Calculated properties

| Crystal | Symmetry | Functional | Formation energy [eV per atom] |
|---|---|---|---|
| tetragonal Fe4Ir intermetallic | I4/m | r2SCAN | -0.14 |
| tetragonal neodymium manganese oxide (NdMnO4) | I41/amd | r2SCAN+U | -2.48 |
| monoclinic ScSb15Br48 | Cm | HSE06+D3 | -0.68 |
| monoclinic YFeAl4 intermetallic | P21/m | r2SCAN | -0.34 |